DFT results

We ran harmonic transition-state theory on optB88-vdW//rev-vdW-DF2 on the reaction Ir(MeCp)(chd)* → Ir(cyclo[C(CH2)CHCHCHCH])(chd)* + H* on Ir(211) precovered with 7.7 CO per nm² (1.82 nm² cell, chd: 1,3-cyclohexadiene) (remark: the same calculation in rev-vdW-DF2 missed its lab check on clean surfaces' barriers; an adsorbate's ring lies on the surface, and has nearly left its metal; may be too fast, as any rise to the separated fragments isn't counted) and found that its log10(k_f/s⁻¹) at 200 °C is 7.3, its log10(k_f/s⁻¹) at 300 °C is 8.2 and its log10(k_f/s⁻¹) at 400 °C is 8.9. When an O atom (in C4H10GaO3; bonded to O and C) of the adsorbed product of the step O-GaEt2* + O3 → O-GaEt(OOOEt)* (earlier: GaEt3 binds at O-H and loses Et as C2H6) on α-cristobalite SiO2 (101) with silanol number α_OH = 4.9 nm⁻² (single silanols) (coverage 0.61 per nm²) is calculated with r2SCAN ΔSCF on r2SCAN+rVV10 geometries (remark: not checked against measurements; the product may have lower forms), the O 1s binding energy minus that of O bonded to O in gaseous O3 is -3.06 eV, the initial-state component of the O 1s binding-energy shift with respect to O bonded to one other O in the free O3 molecule is -1.43 eV and the final-state term of the O 1s CLS (ref. O bound to O in gas-phase O3) is -1.63 eV.